DFT results

TiMoCAs (No. 186)
functional: HSE06
density of states within about 0.2 eV of the Fermi level: 0.380 states/eV per atom